asymmetric 80° (-8 5 3 1)/(1 3 -4 -11) grain boundary in hcp Ru
functional: r2SCAN
V<sub>exc</sub> per unit area: 0.24 angstrom
closest Ru-Ru approach: 2.39 angstrom

Cl replacing Mo at the coincidence heterointerface of the tetragonal polymorph of MoSi<sub>2</sub>, (110) face, and the Ta-terminated (0001) face of WC-prototype TaN, 0.71 nm² of interface per solute atom, surface cell ratio 4:9, relative rotation 0.1°, residual TaN strain 2.8% / 2.5%
functional: RPBE
remark: not checked against measurements; an idealized interface, with no sites tried inside the TaN
segregation energy at the most stable site, relative to a substitutional site in bulk MoSi<sub>2</sub> (negative = favorable segregation): -2.92 eV

surface-hydroxylated m-ZrO<sub>2</sub>(-111) (4.5 OH_br/nm²), surface Zr atom (bonded to 6 O, and to F of the adsorbate; 1.6 Å below the adsorbate-free surface's top heavy atom) beside reacted CF3COOH (split into C2F3O2 (on Zr) and H (on O)), areal coverage of 0.75 per square nanometer
functional: r2SCAN on r2SCAN+rVV10 geometries
remark: other products may be lower
Bader charge on Zr in the ground state: 2.63 e
Bader charge of Zr with the core hole (hole charge included): 2.69 e

beta-Si3N4 (space group P63/m), Mg on Si's site next to O on N's site, charge +1, spin 1, on the N site with 3 Si at a mean 1.74 Å, about C1 symmetry, nucleus: Si with 4 N at 1.71 to 1.74 Å, 1.74 Å from the atom with the most spin
functional: DD-PBE0 on HSE06 geometries
remark: the isotropic part lacks core polarization
isotropic hyperfine interaction with the ²⁹Si nucleus: 14.2 MHz
²⁹Si dipolar hyperfine coupling T (A∥ = a<sub>iso</sub> + 2T): -0.18 MHz

PtAl2 (space group Fm-3m), N trapped at a vacancy of Pt
functional: r2SCAN+rVV10 on rescaled r2SCAN geometries
remark: not checked against measurements; a lower, broken-up form of the interstitial isn't counted
log10 of the vacancy-to-host-atom ratio at which half of the nitrogen is trapped at 100 °C: -37.6
log10 of the vacancy-to-host-atom ratio at which half of the nitrogen is trapped at 400 °C: -21.1
log10 of the vacancy-to-host-atom ratio at which half of the nitrogen is trapped at 800 °C: -13.5

reaction Ti(N(CH3)2)Cl* → TiCl* + N(CH3)2* on Al-terminated Al3Ti(110)
functional: rev-vdW-DF2
remark: this method puts whole depositions too far uphill; the program warned about an electronic state
energy of reaction with all species adsorbed separately: 0.43 eV

Si(nPr)Cl3 adsorbed on hydroxylated monoclinic HfO2(-111), with 2.3 terminal OH and 2.3 bridging OH per nm², coverage 0.76 per nm², reacted: split into SiC3H7Cl2 (on Hf and O) and Cl (on Hf), 1 Si-Cl bond opened
functional: ωB97M-V//r2SCAN+rVV10
remark: not checked against measurements; other products may be lower
adsorption energy with surface reaction, referenced to the gas-phase molecule (exothermic negative): -2.64 eV

O<sub>2</sub> on the Al/Sc-terminated (111) surface of Al<sub>3</sub>Sc
functional: rev-vdW-DF2
remark: some starts fell apart, so it may be short-lived
minimum adsorbate–surface O–Sc distance: 1.97 angstrom
minimum adsorbate–surface O–Al distance: 1.92 angstrom
r(O–O) within the adsorbate: 1.56 angstrom

Al(CH<sub>3</sub>)Cl<sub>2</sub>/Cu(111)
functional: detailed balance with unit sticking on rev-vdW-DF2
remark: this method missed its lab check on binding energies
log10 of the thermal desorption rate constant k<sub>des</sub> in s⁻¹ at 200 °C: 4.6
log10 of the thermal desorption rate constant k<sub>des</sub> in s⁻¹ at 300 °C: 6.6
log10 of the thermal desorption rate constant k<sub>des</sub> in s⁻¹ at 400 °C: 8.1

amorphous In-Ga-Zn oxide (In:Ga:Zn = 1:2:1), Zn atom (neighbours O at 1.89, 2.01, 2.02, 2.07 and 2.41 Å; nearest metal Zn at 2.72 Å; 4.25 Å from the defect) at an O vacancy (charge +1; the missing O was bonded to 2 Ga and 1 Zn; nearest metals Ga at 1.6 Å, Zn at 2.6 Å, Ga at 2.7 Å, Ga at 2.9 Å and Ga at 3.1 Å)
functional: r2SCAN
remark: not checked against measurements; a learned potential made the glass; the isotropic part lacks core polarization; this form is never the stable one in HSE06
Fermi contact term a<sub>iso</sub> for ⁶⁷Zn: 9.3 MHz
⁶⁷Zn hyperfine principal value (smallest in magnitude): 8.7 MHz
intermediate-magnitude principal value of the ⁶⁷Zn hyperfine tensor: 9.3 MHz
principal ⁶⁷Zn hyperfine coupling constant of largest magnitude: 10.1 MHz

MeSH adsorbed on bare cubic TaN(100), distorted, intact molecule, surface coverage 0.65 nm^-2
functional: RPBE
remark: the same calculation in r2SCAN+rVV10 missed its lab check; the thin slab distorts; the surface is metastable, as it has a lower form
adsorption energy (negative if bound): -0.31 eV

S on an interfacial Ti site (coherent interface, C54 TiSi<sub>2</sub>(001) / O-terminated α-quartz SiO<sub>2</sub>(0001)), substituting on the most open Ti site, one solute atom per 0.59 nm², matched at 1:1 surface cells, rotated by 0.1°, SiO2 strained by -2.9% and -3.4%, with a the shortest axis and c the longest
functional: r2SCAN
remark: not checked against measurements; an idealized interface, with no sites tried inside the SiO2; a lower, rearranged form isn't counted; the solute relaxes over 1 Å off that site
segregation energy relative to a substitutional site in bulk TiSi<sub>2</sub> (negative = favorable segregation): -2.64 eV

the second transition state in the aqueous cleavage of the Hf-O bond of Hf(OH)3-OTi(OH)3 (a cluster model of doped or mixed HfO2) by HF, 3 further explicit waters, etchant at 1 mol/L, a path on which the metal first binds the new group; at this point: H transfer
functional: B3LYP-D4/C-PCM
distance between the central Hf and the leaving O: 2.102 angstrom
absolute value of the imaginary frequency: 667 cm⁻¹

amorphous 4:1:1 indium-gallium-zinc oxide, In atom (bonded to 6 O; 3.63 Å from the defect) at interstitial H (charge +1; as a hydroxyl; nearest metals In at 2.6 Å, In at 2.6 Å, In at 2.7 Å, In at 3.2 Å and In at 3.5 Å)
functional: LAK on r2SCAN geometries
remark: such values missed their lab check, which had only other elements; a learned potential made the glass; the structure isn't a minimum in HSE06
¹¹⁵In NQCC (C_Q): 160 MHz

Ag on Ti's site in amorphous Ti42Si8N50, mean over sites
functional: PBEsol on r2SCAN geometries
remark: not checked against measurements; a learned potential made the glass; sites were chosen for an easy hop of the host's atom
E<sub>m</sub> into a neighbouring V_Ti: 0.24 eV

formation of the HOCHCH<sub>2</sub>OH⁺/H⁻ ion pair in electron collisions with free HOCH<sub>2</sub>CH<sub>2</sub>OH molecules, parent molecule: ethylene glycol
functional: PBE0-D3(BJ)//ωB97X-D3(BJ)
remark: not checked against measurements
minimum energy thermochemically required for the reaction at 0 K: 9.90 eV

vacant O site with NH introduced, located close to where amorphous SiO<sub>2</sub> meets amorphous InGaZnO<sub>4</sub> in model 2, distance from interface 2 into the amorphous InGaZnO<sub>4</sub>: 0.5 Å
functional: HSE06
remark: one site in one model; a metastable level; the passivant doesn't stay bonded at the defect; this method missed its lab check
(+2/+1) charge transition level above the VBM of amorphous InGaZnO<sub>4</sub>: 1.35 eV

hydrogenated amorphous Si network (H<sub>12</sub>Si<sub>108</sub>) in which 10% of the atoms are H, one HF molecule, min.-energy site, 1 cell, d(center–nearest atom) = 2.89 Å in pristine glass, min. contact d(H···Si) = 2.28 Å
functional: r2SCAN on r2SCAN+rVV10 geometries
remark: not checked against measurements; a learned potential made the glass; for the intact gas, which may also react with the glass
incorporation energy relative to the isolated gas species (negative if bound): -0.08 eV

t-ZrO<sub>2</sub>:Gd (P42/nmc) with 6.25% Gd on the cation sublattice and 1.56% charge-compensating V_O on the O sublattice, polar-phase (001) in-plane lattice, ε<sub>∥</sub> = +2%, this phase in its lowest-energy epitaxial orientation, single quasirandom Zr<sub>30</sub>Gd<sub>2</sub>O<sub>63</sub> supercell
functional: LDA
remark: the same calculation in r2SCAN+rVV10 missed its lab check; the tetragonal cell is distorted, and is tetragonal only on average
relative energy with respect to the ferroelectric Pca2_1 film: 9.1 meV per formula unit

low-density amorphous structure of InGaZnO<sub>4</sub> at 5.53 grams per cubic centimetre, In atom (with a share of the trapped electrons; neighbours O at 2.18, 2.20, 2.22 and 2.25 Å; nearest metal In at 2.80 Å; 2.76 Å from the defect) at interstitial H (charge -1; as a hydroxyl; nearest metals Ga at 2.4 Å, In at 2.6 Å, In at 2.8 Å, Ga at 2.8 Å and In at 2.8 Å)
functional: LAK ΔSCF on r2SCAN geometries
remark: not checked against measurements; a learned potential made the glass; the structure isn't a minimum in HSE06; metals trap two of the electrons, and in HSE06 such forms are almost never as stable as charge +1; includes a lasting rearrangement of the glass; without the cell's charged background, about 0.2 eV higher per unit of positive charge
In 3d binding energy relative to the average for indium in the defect-free film: 0.06 eV

H-terminated Si(100)-(2×1) (one H per dimer atom), etch step F2(g) → F (on a further Si and a further Si) + F (on a further Si), with the surface's Si-Si and Si-Si parted (the first reaction of F2 near the Si-O back bond of (*O)2(*SiH)SiH; O inserted in two of its back bonds), periodic slab with a lateral area of 1.18 nm²
functional: r2SCAN+rVV10
ΔZPE of reaction, from isolated reactants to product: 0.05 eV

interstitial Se inside the layer in free-standing monolayer GaSe
functional: HSE06
remark: such sites, shapes and spins missed their lab check
spin magnetic moment per supercell, charge state +2: 0.0 μ_B
spin magnetic moment per supercell, charge state +1: 1 μ_B
spin magnetic moment per supercell, charge state 0: 0.0 μ_B
spin magnetic moment per supercell, charge state -1: 1 μ_B
spin magnetic moment per supercell, charge state -2: 0.0 μ_B

NF3 adsorbed on α-quartz SiO2(0001) with 9.7 geminal silanols per nm², coverage 0.70 per nm², intact
functional: r2SCAN+rVV10
surface deformation energy: 0.00 eV
E(adsorbate in adsorbed geometry) − E(relaxed free adsorbate): 0.00 eV
interaction energy (E<sub>int</sub>) of the distorted fragments, adsorbate and surface: -0.22 eV
adsorption energy contribution from nonlocal vdW correlation: -0.14 eV
zero-point vibrational energy difference upon adsorption: 0.01 eV
highest normal-mode wavenumber of the adsorbate in the harmonic approximation: 1049 cm⁻¹

the aqueous conversion of [Bi(OH)2(H2O)4]⁺ (roughly octahedral, singlet) to [Bi(OH)2(H2O)3]⁺ (square pyramidal, singlet), balanced by liquid water
functional: ωB97M-V/SMD//B3LYP-D4 with no outer waters
remark: not checked against measurements
Gibbs energy change under standard-state conditions at 25 °C: -12.7 kJ mol⁻¹

clean (100) surface of tungsten, one impact of a neutral 15 eV He atom, normal incidence, impact parameters 0.42 Å to top-layer W and 1.76 Å to W at depth 1.5 Å, slab at 0 K, depth measured from the topmost host atom, positive inward
functional: r2SCAN molecular dynamics
remark: one trajectory, not a mean
potential energy change at 72.6 fs: 0.71 eV

TiN(001)/a-HfO<sub>2</sub>/TiN(001) stack, O atom (bonded to 1 Ti at 2.23 Å and 4 Hf at 2.27 to 2.52 Å; 2.2 Å into the amorphous HfO2 from the electrode's outer plane) in a stack
functional: PBEsol ΔSCF on r2SCAN geometries
remark: atoms' shifts narrowly missed their lab check; one small model of the interface; the stack has a lower, rebuilt form; the oxide's binding energies are probably too high
O 1s core-level binding energy referenced to E<sub>F</sub> and calibrated against one experimental peak: 531.28 eV

isolated Mn atom on free-standing monolayer octahedral (1T) PtSe<sub>2</sub> with one Pt site vacant, at its adsorption site for approach from above, sheet supercell of 47 atoms
functional: r2SCAN+rVV10
energy of the highest occupied state referenced to the atom-side vacuum level: -5.84 eV
ε<sub>LUMO</sub> relative to E<sub>vac</sub> on the atom's side: -4.70 eV

Ruddlesden-Popper-type Sr<sub>3</sub>Ti<sub>2</sub>O<sub>7</sub>, (001) film at -2% biaxial strain, space group Ccce, the ideal Ruddlesden-Popper cell's axes a ≤ b
functional: PBEsol
remark: not checked against measurements
a: 3.809 angstrom
lattice constant b: 3.809 angstrom
lattice parameter c: 20.573 angstrom
V/f.u.: 149.21 Å3
average cation–anion–cation bond angle between linked octahedra: 171.8 °

conversion of the ring species cyclo[CCH<sub>2</sub>CH<sub>2</sub>CHCCHCH<sub>2</sub>CH]* to cyclo[CCCH<sub>2</sub>CH<sub>2</sub>CCHCH<sub>2</sub>CH]* with release of H* onto Ir(111)
functional: harmonic transition-state theory on RPBE//rev-vdW-DF2
log₁₀ of the forward rate constant k<sub>f</sub> (s⁻¹) at 200 °C: 10.2
log₁₀ of the forward rate constant k<sub>f</sub> (s⁻¹) at 300 °C: 10.8
log₁₀ of the forward rate constant k<sub>f</sub> (s⁻¹) at 400 °C: 11.2
log10 of the reverse rate coefficient in s⁻¹ per surface site at 300 °C, for unit coverages of the reacting species: 7.4

P42/mnm SnO<sub>2</sub> with [P_Sn] = 1.7×10²¹ cm⁻³ (6.25% of Sn sites), periodic neutral impurities, r2SCAN lattice of the undoped host, spin-orbit coupling neglected
functional: TASK on r2SCAN geometries
remark: the same calculation in HSE06 missed its lab check; the Fermi level is uncertain
E<sub>F</sub> − E<sub>V</sub>: 3.660 eV
increase in the optical absorption threshold energy: 1.244 eV

initially bare Ag(111), after adsorbing 10.4 Cl per nm², removal of one surface atom as AgCl(g), 0.86 nm² cell
functional: r2SCAN+rVV10
remark: not checked against measurements; a rebuilt layer, which a real surface needn't reach; an upper bound
energy of removal at the most favourable site found, using surface ligands where any are needed: 2.40 eV

HF/HCl-induced Si–O scission in Si(OH)<sub>3</sub>-OSi(OH)<sub>3</sub> (a cluster mimicking SiO<sub>2</sub>) in aqueous medium, associative alternative to the most favorable pathway found, 1 M etchant as a preformed complex, 3 added explicit waters
functional: ωB97M-V/C-PCM//B3LYP-D4
remark: this method missed its lab check
Gibbs energy of activation at 25 °C taken as the largest increase from the reactants or any preceding minimum: 56.7 kJ mol⁻¹